At the DSH level, Al2AsSb [Pmn21] (P = 6 GPa) shows a computed VBM–CBM gap of 1.37 eV. At the DFT-PBEsol level, ZrMoN2 [Amm2] shows a N(E) within ~0.2 eV of EF of 0.287 states/eV per atom, a VRH shear modulus G of 183.6 GPa, a Young's modulus E in the Hill approximation of 457.4 GPa, a νH of 0.246, a longitudinal sound velocity vl (polycrystalline) of 8.153 km s⁻¹ and an isotropic aggregate VS of 4.734 km s⁻¹. According to DFT-PBEsol, K2CdSnS4 [I-4] has a computed direct band gap of 1.826 eV. According to HSE06+D3(BJ), ZrSn2S3Se3 [P3m1] ((0001) in-plane biaxial strain of +1%) (remark: without LO-TO splitting) has a maximum zone-center phonon frequency (no LO-TO splitting) of 340 cm^-1. According to DFT (r2SCAN), HfTiVN3 [Imm2] has a formation energy from the elements of -1.70 eV per atom. At the PBE0 level, CdPb3Te4 [Pmm2] shows a volume of 33.8 A^3/atom. At the hybrid DFT (HSE06) level, NbS [P-6m2] (-1% biaxial strain in the (10-10) plane) shows a N(E) within ~0.2 eV of EF of 0.497 states/eV per atom, an average vF of 6.875 10⁵ m/s, an energy difference ΔE with respect to the unstrained lattice of 2.970 meV atom⁻¹ and an avg. in-plane stress (+ = tension) of -3.684 GPa. At the PET-OMat-S+D3(BJ) (machine-learned potential) level, MoN2 [P-6m2] shows a volume of 9.4 A^3/atom.